Simulation summary

cesium yttrium thallium selenide (CsY2TlSe4) [P-6m2] | SG4 | formation energy from the elements -1.52 eV atom⁻¹
intermetallic ZrRhAl5 [P4/mmm] | vdW-DF3-opt2 | formation energy from the elements -0.62 eV atom⁻¹
intermetallic NiCu7 [I4/mmm] | LAK (remark: doubtful: it includes the strain energy of another functional's geometry) | formation energy from the elements 0.05 eV atom⁻¹
Au2CdGeS4 [I-42m] | r2SCAN | formation energy from the elements -0.26 eV atom⁻¹
tantalum nickel silicide (TaNiSi3) [Cmmm] | PET-OMat-S (machine-learned potential) | formation energy from the elements -0.22 eV atom⁻¹
intermetallic Pt2Pd5 [C2/m] | MACE-MPA-0 (machine-learned potential) | formation energy from the elements -0.02 eV atom⁻¹
CsZn4Bi2As [P4/mmm] | HSE06 (remark: doubtful: it includes the strain energy of another functional's geometry) | formation energy from the elements -0.19 eV atom⁻¹
MnS5F [C2] | SCAN+rVV10 (remark: doubtful: it includes the strain energy of another functional's geometry) | formation energy from the elements -0.61 eV atom⁻¹
Ca2Zn6SiGe [Amm2] | PET-OMat-S (machine-learned potential) | formation energy from the elements -0.32 eV atom⁻¹
indium gallium aluminum sulfide (In2GaAlS4) [I-4] | WC (remark: doubtful: it includes the strain energy of another functional's geometry) | formation energy from the elements -0.60 eV atom⁻¹
intermetallic La2Pt2Ag [Cmmm] | PBEsol | formation energy from the elements -0.83 eV atom⁻¹
ZnAl2GeO6 [P-3m1] | SevenNet-l3i5+D3(BJ) (machine-learned potential) | formation energy from the elements -2.18 eV atom⁻¹
Rb3MnH6 [Fm-3m] | PET-OMat-S (machine-learned potential) | formation energy from the elements -0.14 eV atom⁻¹
Ga5AlSb3As3 [P3m1] | MACE-MPA-0 (machine-learned potential) | formation energy from the elements -0.23 eV atom⁻¹
In2Al4N3P3 [Cm] | r2SCAN | formation energy from the elements -0.68 eV atom⁻¹
BaSrSbCl [R3m] | rev-vdW-DF2 | formation energy from the elements -1.68 eV atom⁻¹
MgGa2SiAs4 [Ama2] | SG4 | formation energy from the elements -0.20 eV atom⁻¹
intermetallic Fe4Pt3Pd2 [C2/m] | SevenNet-0 (machine-learned potential) | formation energy from the elements -0.17 eV atom⁻¹
nickel selenate [Cmcm] | optPBE-vdW (remark: not the ground state) | formation energy from the elements -0.75 eV atom⁻¹
Li4HF3 [Pm-3m] | RPA@r2SCAN | formation energy from the elements -2.48 eV atom⁻¹
lanthanum yttrium indium selenide (LaY2In3Se6) [C2/m], C2/m order with 56% unlike pairs | r2SCAN | formation energy from the elements -1.53 eV atom⁻¹
CsMg2I5 [C2] | r2SCAN | formation energy from the elements -1.49 eV atom⁻¹
intermetallic CoCu6Al [P4/mmm] | PET-OMat-S (machine-learned potential) | formation energy from the elements -0.03 eV atom⁻¹
intermetallic CoNi2Ga [P4/mmm] | RPA@PBEsol (remark: doubtful: it includes the strain energy of another functional's geometry) | formation energy from the elements -0.21 eV atom⁻¹
Be2Ge2P3Bi [C2] | HSE06 | formation energy from the elements -0.13 eV atom⁻¹
magnesium cobalt gallium carbide (MgCo6GaC2) [Fm-3m] | PET-OMat-S (machine-learned potential) | formation energy from the elements -0.12 eV atom⁻¹
distrontium iridium tetroxide [P2/m] | SCAN+rVV10 (remark: doubtful: it includes the strain energy of another functional's geometry) | formation energy from the elements -2.07 eV atom⁻¹
Al2STe2 [Imm2] | BLYP | formation energy from the elements -0.90 eV atom⁻¹
intermetallic Hf2MnNi2 [Immm] | SCAN (remark: doubtful: it includes the strain energy of another functional's geometry) | formation energy from the elements -0.40 eV atom⁻¹
intermetallic TaCo2Al3 [P4/mmm] | HSE06 (remark: doubtful: it includes the strain energy of another functional's geometry) | formation energy from the elements -0.41 eV atom⁻¹
intermetallic Mn2Pt3Au3 [Pmmm] | vdW-DF-cx (remark: doubtful: it includes the strain energy of another functional's geometry) | formation energy from the elements -0.15 eV atom⁻¹
C10H6Br2AuI4N2 [P-1] | LDA (remark: doubtful: it includes the strain energy of another functional's geometry) | formation energy from the elements -0.03 eV atom⁻¹